A surface Hf atom (bonded to 4 O and 2 F, and to N of the adsorbate; 0.9 Å below the adsorbate-free surface's top heavy atom) beside intact adsorbed SiMe2(NMe2)2 on fluorinated m-HfO₂(001) with 7.6 bridging F/nm² (coverage 0.95 per nm²) was studied in r2SCAN on r2SCAN+rVV10 geometries (remark: one of several forms of this termination; the surface is metastable, as it has a lower form), where its initial-state Bader charge of Hf (no core hole) equals 2.66 e and its Bader charge on core-ionised Hf, counting the hole's positive charge equals 2.79 e.